With PBEsol, we obtain for Ir6 Ni1 Pt1 [P4/nmm] a theoretical band gap E_g of 0.0 eV.

Calculations on Ga1 Mg1 Pd4 Zn2 [Cmmm] (at 16 GPa) with BEEF-vdW yield a theoretical band gap E_g of 0.0 eV.